Simulation summary

When O vacancy with added N near the amorphous HfO₂/amorphous In₂O₃ interface (5.4 Å into the a-HfO₂ from interface 1) is calculated with HISS (remark: one site in one model; a metastable level in HSE06; the same calculation in HSE06 missed its lab check), the transition level above valence band of amorphous In2O3 (0/-1) is 1.72 eV.